DFT results

r2SCAN meta-GGA run on chalcopyrite BeCN2 (space group I-42d) finished: calculated density = 3.34 g/cm³, ΔE vs. competing phases = 130 meV atom⁻¹, energy of cohesion = 5.71 eV/atom
r²SCAN+U run on CrSb2O6 (space group P-3) finished: calculated density = 6.20 g/cm³, ΔE vs. competing phases = 98 meV atom⁻¹
r2SCAN meta-GGA run on Y16Sn15 (space group Pmm2), spin polarization neglected finished: calculated density = 6.08 g/cm³, energy of cohesion = 4.50 eV/atom, density of states at the Fermi level = 0.59 per eV per atom
r2SCAN meta-GGA run on Ag2WO4 (space group Pnnm) finished: calculated density = 8.12 g/cm³, ΔE vs. competing phases = -7 meV atom⁻¹, energy of cohesion = 4.99 eV/atom; vs measured: Ag2WO4 (high-temperature, Pnn2): density 7.88 g/cm³